Computed values

Task: estimate the PBEsol+DMFT result for SrCo2Ga2 (100) (P4/nmm) (6.2 Å thick film).
Answer: long-time d-shell moment in the paramagnet (maximum over sites) 0.633 μB, maximum equal-time d-shell moment 1.502 μB and quasi-particle mass in units of the bare band mass 1.705

Task: estimate the PBEsol result for CaCo2SiP (I4mm).
Answer: V/N 13.9 A^3/atom

Q: What does MACE-MPA-0 (machine-learned potential) give for a neutral Au vacancy (site 4 of 7) in PdAu14In (Amm2) (32-atom cell, from the pure elements)?
A: The defect formation enthalpy ΔHf is 0.31 eV.

Task: estimate the PBEsol+SOC result for Ni2Se3 (0001) (R-3c) (5.2 Å thick film).
Answer: net spin moment 0.23 Bohr magnetons per atom

Q: What does PBEsol give for MgLa2Zn4Si3 (P-4m2)?
A: The E_form is -0.44 eV/atom.

Q: What does PBEsol give for Vac_N^× (site 3 of 4) in B3N2As (P3m1) (48-atom host supercell)?
A: The density of states N(E) averaged over approximately EF ± 0.4 eV is 0.089 states/eV per atom.

Q: What does PBEsol give for Sc2ZrO (11-20) (P63/mmc) (4.7 Å thick film)?
A: The computed band gap is 0.00 eV.

Q: What does r2SCAN give for Sn_Sc in Ra2ScCuO4 (P4/mmm) (substitution level 1/4)?
A: The energy of substitution is 6.51 eV.

Q: What does PBEsol give for RbH3O2 (Cmc21)?
A: The computed max. energy gap near EF is 4.421 eV and the computed energy separation between the highest filled and lowest empty states is 4.421 eV.

Task: estimate the LDA result for an isolated sheet of ScTeI.
Answer: computed max. energy gap near EF 0.781 eV and computed energy separation between the highest filled and lowest empty states 0.781 eV

Q: What does r2SCAN give for Cr_Fe in NbFeB4 (P6/mmm) (substitution level 1/4) (remark: doubtful: it relaxed to a cell whose proportions differ from the given one's by over 8%)?
A: The density of states N(E) averaged over approximately EF ± 0.4 eV is 0.314 states/eV per atom, the near-EF spin polarization is -24.67 %, the total spin magnetic moment of the cell is 9.405 μB and the highest spin magnetic moment among all atomic sites is 2.457 μB.

Q: What does HSEsol give for the (110) surface of MgAgBi (F-43m) (21.1 Å film) (remark: doubtful: it includes the strain energy of another functional's geometry)?
A: The E_surf is 0.61 J/m2.

Task: estimate the r2SCAN result for the (110) surface of TiWN (I41md) (6.0 Å film).
Answer: avg. NN distance rNN 1.975 Å, z_max − z_min of the slab's atomic positions 4.593 Å and minimum nearest-neighbour distance 1.873 Å

Task: estimate the r2SCAN result for VW5Mo6 (001) (Immm) (6.6 Å thick film).
Answer: computed band gap 0.00 eV

Task: estimate the PBEsol result for the (001) face of Rb2CrCl4 (rubidium tetrachlorochromate(II)) (I4/mmm) (7.9 Å thick film).
Answer: work function φ 2.59 eV

Q: What does HSE12 give for an isolated sheet of WMo4S10 (Cm) (1 monolayer)?
A: The computed band gap is 2.34 eV.
In experiments on Mo0.8W0.2S2 (alloy), the optical gap is 1.82 eV (band-gap emission energy, mechanically exfoliated monolayer, photoluminescence).